Computed values

DFT (LDA) predicts that a Cu_Zn^{×} center in ZnCuO2 (#156) (36 atoms/cell) has a mean outward shift of the defect site's first shell of neighbours of -0.017 Å and a largest shift of a host atom of 0.059 Å. TPSS gives ordered TiSi0.5Ge0.5 (#51) an energy of formation of -0.41 eV/atom. DFT-PBEsol predicts that a HgCd2S2Te(11-20) slab (#156) (4.3 Å thick layer) has a surface energy of 0.21 J/m2. DFT-HSE06 predicts that a Sn2Pb3S5(010) slab (#12) (8.4 Å thick layer) has a calculated smallest direct gap of 1.778 eV. PW91 predicts that the (10-10) surface of wurtzite InSb (P63mc) (15.9 Å film) has an ionization energy of 4.38 eV. In experiments on InSb (F-43m), the ionisation energy is 4.8 eV (photoemission threshold). RPBE predicts that a BiTlTe2(10-10) slab (#166) (5.3 Å thick layer) has an electron affinity of 4.42 eV. DFT-PBE gives the (110) surface of YInN2 (P4/mmm) (9.6 Å film) a mean distance to the nearest neighbour of 2.341 Å, a distance between the film's outermost nuclei of 7.227 Å and a shortest distance between two atoms of 2.310 Å. DFT-r2SCAN gives the (11-20) surface of Ge3C (P3m1) (7.2 Å film) (remark: doubtful: it includes the strain energy of another functional's geometry) a surface energy of 0.48 J/m2. DFT-PBE gives a V_Ti^{×} center in O3-TiNaO2 (28 atoms/cell) a density of states within about 0.4 eV of the Fermi level of 0.275 states/eV per atom, a spin polarisation near the Fermi level of 50.71 % and a largest spin moment on one atom of 0.428 μB. DFT-PBE predicts that a PbSiGe2(010) slab (#31) (8.5 Å thick layer) has a surface energy of 0.54 J/m2. MACE-MPA-0 (machine-learned potential) gives Ni2Fe3 (#12) an energy of formation of 0.02 eV/atom. rev-vdW-DF2 predicts that a two-dimensional structure of MoSnPtSe6 (#146) (1-layer slab) has a calculated band gap of 0.41 eV. HSE06@PBE gives InGa3Al2N6 (Cm) a calculated widest gap near the Fermi level of 2.850 eV and a calculated gap between filled and empty levels of 2.850 eV. rev-vdW-DF2 gives a sheet of InMnPCl (R3m) (1 layer) a net moment of 0.69 μB/atom. PBE0@PBE gives a SnHfO4(010) slab (#11) (5.2 Å thick layer) an ionization energy of 7.79 eV. PBE+D3(BJ) gives a two-dimensional structure of WTaS4 (#51) (N = 2 layers) a cleavage energy of 0.59 J/m2. DFT-PBEsol gives ScMg (#12) a density of 2.495 g/cm³, a mean distance to the nearest neighbour of 3.153 Å, a lattice constant a of 11.82 Å, a lattice constant b of 3.153 Å, a lattice constant c of 5.595 Å and a β of the conventional cell of 117.8 °. DFT-r2SCAN predicts that an AlGaPAs(11-20) slab (#156) (9.8 Å thick layer) has a surface energy of 0.77 J/m2. DFT-PBE predicts that P substituting for Si (next to 2 C) in Si2CGe (Pmm2) (1 in 16) has a substitution energy of 0.75 eV. PET-OMat-S (machine-learned potential) predicts that NiPd2PtGe4 (#6) has an energy of formation of -0.41 eV/atom. WC gives the (11-20) surface of α-LiGaO2 (R-3m) (7.3 Å film) an ionization energy of 5.85 eV. LAK gives VCrTe3 (R-3) a net moment of 1.02 μB/atom. DFT-PBEsol predicts that an ordered Sn0.5Si0.5O2(010) slab (#65) (9.8 Å thick layer) (remark: doubtful: it includes the strain energy of another functional's geometry) has a surface energy of 1.34 J/m2. DFT (LDA) gives HfZr3Se2S6 (C2) an energy of formation of -1.50 eV/atom. DFT (LDA) predicts that Zr2Ti3N5 (R-3m) has a density of states within about 0.4 eV of the Fermi level of 0.387 states/eV per atom. HSEsol predicts that the (0001) surface of ScInO3 (R-3) (14.3 Å film) has an electron affinity of 2.81 eV. DFT-PBEsol gives a (100) slab of MoW2Si6 (film thickness ca. 12 Å, Miller indices {112} referred to the underlying tetragonal lattice) a lattice constant a of 4.522 Å, a lattice constant b of 4.530 Å, a mean distance to the nearest neighbour of 2.499 Å and a height between the outermost atoms of 11.25 Å. PET-OMat-S (machine-learned potential) predicts that a V_Ni^{×} center in Al4NiRhRu2 (#166) (supercell size: 32 atoms, reference: pure elements) has a defect formation energy of 2.21 eV. DFT-r2SCAN gives La substituting for Ba in BaRh2 (Fd-3m) (1 in 8) a substitution energy of -2.03 eV. DFT-PBE predicts that a V_Pb^{×} center in TiHfPb2O6 (#8) (30 atoms/cell) has a calculated widest gap near the Fermi level of 1.908 eV and a calculated gap between filled and empty levels of 0.452 eV. DFT-r2SCAN gives an O3-type CrNaS2(11-20) slab (#166) (3.5 Å thick layer) (remark: doubtful) a work function of 4.08 eV. RPBE predicts that a wurtzite CdSe(10-10) slab (11.2 Å thick layer) (remark: doubtful: it includes the strain energy of another functional's geometry) has a surface energy of 0.16 J/m2.